Calculated properties

Crystal	Case	Method	Remark	Core-level Ru 3d5/2 binding energy (from the Fermi level, calibrated to one measured line) [eV]	Core-level Ru 3d5/2 binding-energy shift (relative to the substrate's own line) [eV]
Ru(0001), with a quarter layer of O in hcp hollows (2×2)	surface Ru atom (bonded to 9 Ru, and to C and O of the adsorbate; 1.2 Å below the adsorbate-free surface's top heavy atom; one of 3 alike) beside intact adsorbed Co(CO)3(NO), coverage 0.99 per nm²	RPBE ΔSCF on r2SCAN+rVV10 geometries	its lab check passed, but had no case like this	279.81	-0.19